{"compound": "lanthanum fluorocarbonate", "space_group": "P6̄2m", "method": "r2SCAN meta-GGA", "enthalpy of formation [eV/atom]": -2.93}
{"compound": "Th₃Ir₂CuGa₃", "space_group": "P6̄2m", "method": "r2SCAN meta-GGA", "enthalpy of formation [eV/atom]": -0.82}
{"compound": "LaAuSn", "space_group": "F4̄3m", "system": "no spin", "method": "DFT (PBE)", "enthalpy of formation [eV/atom]": -0.87}
{"compound": "Sr₂LuSbO₆", "space_group": "I4/m", "method": "r2SCANh", "enthalpy of formation [eV/atom]": -2.95}
{"compound": "ZrTi₂Sb₃", "space_group": "P6₃/mmc", "method": "r2SCAN meta-GGA", "enthalpy of formation [eV/atom]": -0.64}
{"compound": "Ba₂Pd₄GaSn", "space_group": "Pmm2", "method": "r2SCAN+rVV10", "enthalpy of formation [eV/atom]": -0.73}
{"compound": "Li2VSiO5", "space_group": "P4/nmm", "method": "DFT (PBEsol)", "enthalpy of formation [eV/atom]": -2.53}
{"compound": "Cs₂Zn₃SnSb₄", "space_group": "P6̄m2", "method": "r2SCAN meta-GGA", "enthalpy of formation [eV/atom]": -0.20}
{"compound": "K₂HgSe₂", "space_group": "Ibam", "system": "no spin", "method": "r2SCAN+rVV10", "enthalpy of formation [eV/atom]": -0.98}
{"compound": "alpha-LiAlSiO₄", "space_group": "R3", "method": "PBE0", "enthalpy of formation [eV/atom]": -2.94, "experimental value": "LiAlSiO4 (phase not stated): formation enthalpy -2124.2 kJ/mol (298 K)"}
{"compound": "AgCdF4", "space_group": "C2/m", "method": "r2SCAN meta-GGA", "enthalpy of formation [eV/atom]": -1.89}
{"compound": "KGaRuO₄", "space_group": "C2", "method": "DFT (PBE)", "enthalpy of formation [eV/atom]": -1.20}
{"compound": "Th₃O₅S", "space_group": "P3̄m1", "method": "r2SCAN+rVV10", "enthalpy of formation [eV/atom]": -3.88}
{"compound": "ScFeSi", "space_group": "Pnma", "method": "DFT (PBEsol)", "enthalpy of formation [eV/atom]": -0.75}
{"compound": "Ni₂GeF₈", "space_group": "C2/m", "method": "r2SCAN+rVV10", "enthalpy of formation [eV/atom]": -2.32}
{"compound": "Mn3B10", "space_group": "C2/m", "method": "r2SCAN meta-GGA", "enthalpy of formation [eV/atom]": -0.23}
{"compound": "CaFeN₂", "space_group": "P1̄", "method": "r2SCAN meta-GGA", "enthalpy of formation [eV/atom]": -0.58}
{"compound": "LiTiOF₃", "space_group": "Cc", "method": "r2SCAN meta-GGA", "enthalpy of formation [eV/atom]": -3.43}
{"compound": "LuNiSi₂", "space_group": "Immm", "method": "r2SCAN meta-GGA", "enthalpy of formation [eV/atom]": -0.76}
{"compound": "BaBiO₂I", "space_group": "Cmcm", "method": "r2SCAN+rVV10", "enthalpy of formation [eV/atom]": -2.07}
{"compound": "aluminum phosphate", "space_group": "P3₁", "method": "r2SCAN meta-GGA", "enthalpy of formation [eV/atom]": -2.85, "experimental value": "AlPO4 (hexagonal, P3121): formation enthalpy -2.995 eV/atom (298.15 K)"}
{"compound": "Cs₂KAu₃P₂", "space_group": "R3̄m", "method": "HSEsol", "enthalpy of formation [eV/atom]": -0.48}
{"compound": "Zr₅BeSb₃", "space_group": "P6₃/mcm", "method": "r2SCAN meta-GGA", "enthalpy of formation [eV/atom]": -0.79}
{"compound": "CaNi(SeO₃)₂", "space_group": "C2/c", "method": "r2SCAN+U", "enthalpy of formation [eV/atom]": -1.59}
{"compound": "Cs₉GdTe₈", "space_group": "I4̄", "method": "DFT (PBE)", "enthalpy of formation [eV/atom]": -0.99}
{"compound": "Ba6Nb2O11", "space_group": "P1", "method": "DFT (PBE)", "enthalpy of formation [eV/atom]": -2.77}
{"compound": "KBOS", "space_group": "Ima2", "method": "r2SCAN+rVV10", "enthalpy of formation [eV/atom]": -1.73}
{"compound": "yttrium chloride", "space_group": "C2/m", "method": "r2SCAN+D4", "enthalpy of formation [eV/atom]": -2.67, "experimental value": "formation enthalpy -982 kJ/mol (298 K)"}
{"compound": "MnAuGe", "space_group": "F-43m", "method": "r2SCAN meta-GGA", "enthalpy of formation [eV/atom]": -0.15}
{"compound": "CaPbMnO₄", "space_group": "Aea2", "method": "r2SCAN meta-GGA", "enthalpy of formation [eV/atom]": -2.14}
{"compound": "SbNH₂Cl₈", "space_group": "C2", "method": "r2SCAN+D4", "enthalpy of formation [eV/atom]": -0.55}
{"compound": "NaCa₂Pd₃As₃", "space_group": "P6̄m2", "method": "r2SCAN meta-GGA", "enthalpy of formation [eV/atom]": -0.84}